Computed values

Within r²SCAN, Cu2MgTe2 [P-3m1, #164] is found to have a net spin moment of 0.00 μ_B/atom.
La3SbO7 [Cmcm] was studied in r²SCAN, where its net spin moment equals 0.00 μ_B/atom.
Within r²SCAN, NaLi4CuAs2 [R-3m] is found to have a net spin moment of 0.00 μ_B/atom.
Within r²SCAN, AlCaNbO6Pb [R3, #146] is found to have a net spin moment of 0.00 μ_B/atom.
Cl10Cr2F2RbTl3V2 [P1, #1] was studied in r²SCAN (remark: the magnetic order is undecided), where its net spin moment equals 0.00 μ_B/atom.
Co8Mn7CrS16 [P-4] was studied in r²SCAN, where its net spin moment equals 0.47 μ_B/atom.
Within r2SCAN+rVV10, Ag2KO4V [I-42d, #122] is found to have a net spin moment of 0.00 μ_B/atom.
AlGa2N3 [Imm2, #44] was studied in r2SCAN+rVV10, where its net spin moment equals 0.00 μ_B/atom.
Within PBEsol, MoSc2Si2 [P4/mbm, #127] is found to have a net spin moment of 0.00 μ_B/atom.
Within PBEsol, Al3Be2Mg3Mn [P-62m, #189] is found to have a net spin moment of 0.00 μ_B/atom.
Within r²SCAN, Cu2AuO3 [P2/m] (remark: the magnetic order is undecided) is found to have a net spin moment of 0.15 μ_B/atom.
BeNNa [Cmce, #64] was studied in r2SCANh, where its net spin moment equals 0.00 μ_B/atom.
BiNbNi4 [P4/nmm, #129] was studied in r²SCAN, where its net spin moment equals 0.00 μ_B/atom.
ScHf2NbC3N [R3m] was studied in r²SCAN, where its net spin moment equals 0.00 μ_B/atom.
Within r²SCAN, S10TlV5 [Cm, #8] (remark: the magnetic order is undecided) is found to have a net spin moment of 0.38 μ_B/atom.
CIn2Ta2 [P-3m1, #164] was studied in r²SCAN, where its net spin moment equals 0.00 μ_B/atom.
HO4PbV [P-1, #2] was studied in r2SCAN+rVV10, where its net spin moment equals 0.00 μ_B/atom.
GaNiY2 [Amm2, #38] was studied in PBEsol, where its net spin moment equals 0.00 μ_B/atom.
Pt3Ge [R-3] was studied in r²SCAN, where its net spin moment equals 0.00 μ_B/atom.
Within PBEsol, AgAs26IIn26 [R3m, #160] is found to have a net spin moment of 0.00 μ_B/atom.
Within r²SCAN, GaSnTa [P4/nmm, #129] is found to have a net spin moment of 0.00 μ_B/atom.
Ge2O5Sr [Cmce, #64] was studied in HSE06, where its net spin moment equals 0.00 μ_B/atom.
Within HSE06+D3, BTe [C2/m] is found to have a net spin moment of 0.00 μ_B/atom.
AuInS4Zn2 [R-3m, #166] was studied in r²SCAN, where its net spin moment equals 0.00 μ_B/atom.
Pd8TaTi5 [P4/mmm, #123] was studied in r²SCAN, where its net spin moment equals 0.00 μ_B/atom.
CaLiLuMg3N4 [P21/m, #11] was studied in r²SCAN, where its net spin moment equals 0.00 μ_B/atom.
Within r2SCAN+rVV10, ClF3GeSn [Aem2, #39] is found to have a net spin moment of 0.00 μ_B/atom.
CaPt5 [P6/mmm] was studied in r²SCAN, where its net spin moment equals 0.00 μ_B/atom.
KBaBi2Nb3O12 [Cm] was studied in r²SCAN, where its net spin moment equals 0.00 μ_B/atom.
Within r2SCAN+rVV10, KSb2Te2ThY2 [P63/mmc, #194] is found to have a net spin moment of 0.00 μ_B/atom.
Within r²SCAN, CaKO5Re [P4/nmm, #129] is found to have a net spin moment of 0.00 μ_B/atom.
CsCu6Ge2 [P4/mmm] was studied in r²SCAN, where its net spin moment equals 0.00 μ_B/atom.